Calculated properties

Experimentally, unstrained AlCNb2 (P63/mmc) has a = 3.107, c = 13.888 Å (polycrystal, aluminium-poor samples) and a density of 6.34 g/cm³ (polycrystal).
Q: What does DFT (PBEsol) give for AlCNb2 MAX phase (space group P6_3/mmc, No. 194) ((11-20) biaxial strain, ε = -2%)?
A: The unit cell dimension a is 3.055 Å, the c lattice constant is 13.57 Å, the calculated density is 6.693 g/cc, the mean NN distance is 2.308 Å, the d_min(Nb–first shell) is 2.142 Å and the longest Nb–X distance (X = first-shell neighbor) is 2.167 Å.

Task: estimate the HSE06@PBE result for a two-dimensional (2D) nanosheet of HfPtSe2Te2.
Answer: theoretical minimum direct band gap 1.130 eV

Task: estimate the DFT-LDA result for CSi3 (space group P3m1, No. 156).
Answer: mean atomic volume 14.3 Å^3/atom

Q: What does SevenNet-0 (machine-learned potential) give for BaO3Ta (space group Pm-3m, No. 221)?
A: The mean atomic volume is 14.2 Å^3/atom.

Task: estimate the DFT (PBEsol) result for BaPbHf2O6 (space group P4/mmm) (+1.5% biaxial strain in the (110) plane).
Answer: energy difference ΔE with respect to the unstrained lattice 6.093 meV/atom and mean in-plane stress (negative in compression) 4.741 GPa

Q: What does DFT (PBEsol) give for HfO8SiSn2 (space group Cmmm, No. 65) ((001) biaxial strain, ε = +1.5%)?
A: The lowest q = 0 optical phonon frequency ν_opt (minus sign if imaginary) is 97.15 cm^-1, the direction-averaged optical dielectric constant is 4.437 and the mean long-wavelength refractive index is 2.106.

Task: estimate the HSE06 hybrid DFT result for a two-dimensional (2D) nanosheet of ordered W0.5Mo0.5S1.25Se0.75 (remark: doubtful).
Answer: ionization potential (IP) 5.87 eV

Task: estimate the DFT (PBE) result for CNZr2 (space group P4/mmm, No. 123) (uniaxial strain ∥ [001]: +3%).
Answer: mean atomic volume 12.8 Å^3/atom